| crystal | theory | energy from the start [eV] |
|---|---|---|
| Si: silicon with 2 C and 1 F added, structure cbd2f6 | PBEsol | -0.53 |